DFT results

crystal, space group, system, method, lowest optical phonon frequency at Γ (imaginary shown as negative) [cm⁻¹]
MoSSe, P63mc, "+1.6% uniaxial strain along [1-100], other dimensions held", LDA, 30.01
NaLuSe2, "R-3m, rhombohedral", at the lattice parameters of NaLuS2, PBE, 125.0
TaCoNiAl, "P4mm, tetragonal", -, PET-OMat-S (machine-learned potential), 134.4
ScCrInC, "P-6m2, hexagonal", -, PET-OMat-S (machine-learned potential), 54.13